Computed values

r²SCAN predicts that Sc substituting for Ba in tetragonal barium dioxide (5% Sc-doped) has a total spin magnetic moment of the cell of 1 Bohr magnetons and a maximum local spin moment of 0.673 Bohr magnetons. r²SCAN gives Pb substituting for In in K2NaInBr4 (P2/m) (1 in 4) a total spin magnetic moment of the cell of 1 Bohr magnetons and a maximum local spin moment of 0.420 Bohr magnetons. r²SCAN gives Cl substituting for O (2-fold site) in glaserite-type K3YV2O8 (4.17% Cl-doped) a total spin magnetic moment of the cell of 0.999 Bohr magnetons and a maximum local spin moment of 0.884 Bohr magnetons. r2SCAN+D3(BJ) gives neutral interstitial H in Sr2TeBr2 (R-3m) (35-atom host supercell) a total spin magnetic moment of the cell of 1 Bohr magnetons and a maximum local spin moment of 0.340 Bohr magnetons. MN15-L predicts that a neutral Al vacancy (site 1 of 3) in Ga3Al3N2P4 (Pm) (24-atom cell) (remark: doubtful: the moment doesn't fit the electron count, so bands are partly filled on this k-mesh) has a total spin magnetic moment of the cell of 1.889 Bohr magnetons and a maximum local spin moment of 0.309 Bohr magnetons. PBEsol+SOC predicts that Mo substituting for Mn (site 1 of 2) in MgMn5O8 (I-4m2) (1 in 10) (remark: not the ground state; doubtful: the moment doesn't fit the electron count, so bands are partly filled on this k-mesh) has a total spin magnetic moment of the cell of 39.48 Bohr magnetons, a maximum local spin moment of 4.367 Bohr magnetons and a max. abs. orbital moment on a single atom of 0.010 Bohr magnetons. rev-vdW-DF2 predicts that Nb substituting for Sn in CdZnSnSe4 (I-4) (sublattice concentration 1/5) (remark: doubtful: the moment doesn't fit the electron count, so bands are partly filled on this k-mesh) has a total spin magnetic moment of the cell of 0.748 Bohr magnetons and a maximum local spin moment of 0.465 Bohr magnetons. GGA-PBEsol gives a neutral Ga vacancy (site 4 of 5) in Ga5Al2As6Sb (R3m) (42-atom cell) (remark: doubtful: it relaxed to a cell whose proportions differ from the given one's by over 8%) a total spin magnetic moment of the cell of 0.219 Bohr magnetons and a maximum local spin moment of 0.021 Bohr magnetons. r2SCAN+D3(BJ)-ATM predicts that the neutral Sb vacancy in Bi2Sb2Se3Te3 (C2/m) (30-atom host supercell) (remark: doubtful: the moment doesn't fit the electron count, so bands are partly filled on this k-mesh) has a total spin magnetic moment of the cell of 0.775 Bohr magnetons and a maximum local spin moment of 0.099 Bohr magnetons. r2SCAN+D3(BJ)-ATM predicts that Sb substituting for S (site 5 of 5) in Mg3Zn5S5Te3 (P3m1) (1 in 15) (remark: doubtful: the moment doesn't fit the electron count, so bands are partly filled on this k-mesh) has a total spin magnetic moment of the cell of 0.750 Bohr magnetons and a maximum local spin moment of 0.186 Bohr magnetons. r²SCAN predicts that Hg substituting for Na in juangodoyite Na2CuC2O6 (sublattice concentration 1/8) has a total spin magnetic moment of the cell of 3 Bohr magnetons and a maximum local spin moment of 0.632 Bohr magnetons. DFT-LDA predicts that vanadium substituting for Ta in trirutile-type nickel tantalate (sublattice concentration 1/8) has a total spin magnetic moment of the cell of 8 Bohr magnetons and a maximum local spin moment of 1.519 Bohr magnetons. r²SCAN gives O substituting for N (site 2 of 3) in wurtzite-derived Zn3MoN4 (sublattice concentration 1/16) a total spin magnetic moment of the cell of 1 Bohr magnetons and a maximum local spin moment of 0.650 Bohr magnetons. mBJ predicts that Au substituting for Si in spinel dimagnesium silicate (sublattice concentration 1/8) has a total spin magnetic moment of the cell of 3 Bohr magnetons and a maximum local spin moment of 1.041 Bohr magnetons. DFT-LDA predicts that the neutral H vacancy (site 1 of 2) in α-CaB2H8 (Fddd) (44-atom host supercell) has a total spin magnetic moment of the cell of 1 Bohr magnetons and a maximum local spin moment of 0.379 Bohr magnetons. MVS predicts that As substituting for Se in MgSe (magnesium selenide) (P4_2/mnm) (sublattice concentration 1/16) has a total spin magnetic moment of the cell of 0.992 Bohr magnetons and a maximum local spin moment of 0.356 Bohr magnetons. r²SCAN gives Zn substituting for Nb in wolframite-type scandium orthoniobate (P2/c) (sublattice concentration 1/4) a total spin magnetic moment of the cell of 3 Bohr magnetons and a maximum local spin moment of 0.712 Bohr magnetons. DD-r2SCANH predicts that Br substituting for O (site 2 of 4) in SrTa2O6 (Pnma) (1 in 24) has a total spin magnetic moment of the cell of 1 Bohr magnetons and a maximum local spin moment of 0.179 Bohr magnetons. r2SCAN+rVV10 predicts that Co substituting for Ag in Ag2Cr2O7 (silver bichromate) (C2/m) (sublattice concentration 1/6) has a total spin magnetic moment of the cell of 4 Bohr magnetons and a maximum local spin moment of 2.553 Bohr magnetons. r²SCAN predicts that Te substituting for S (2-fold site) in RbFeS2 (C2/m) (1 in 20) has a total spin magnetic moment of the cell of 0.000 Bohr magnetons and a maximum local spin moment of 3.335 Bohr magnetons. r²SCAN gives a neutral Se interstitial in Cs2MnSe2 (Ibam) (30-atom cell) (remark: not the ground state) a total spin magnetic moment of the cell of 30 Bohr magnetons and a maximum local spin moment of 4.436 Bohr magnetons. r²SCAN gives Si substituting for Bi in Na3Bi (trisodium bismuthide) (P-3c1) (sublattice concentration 1/6) a total spin magnetic moment of the cell of 1 Bohr magnetons. BEEF-vdW predicts that the neutral Al vacancy (site 3 of 4) in In4Al4PAs7 (R3m) (48-atom host supercell) (remark: doubtful: the moment doesn't fit the electron count, so bands are partly filled on this k-mesh) has a total spin magnetic moment of the cell of 0.624 Bohr magnetons and a maximum local spin moment of 0.053 Bohr magnetons. DFT-LDA predicts that Ta substituting for Ti in layered perovskite distrontium titanate (sublattice concentration 1/9) (remark: doubtful) has a total spin magnetic moment of the cell of 0.107 Bohr magnetons and a maximum local spin moment of 0.011 Bohr magnetons.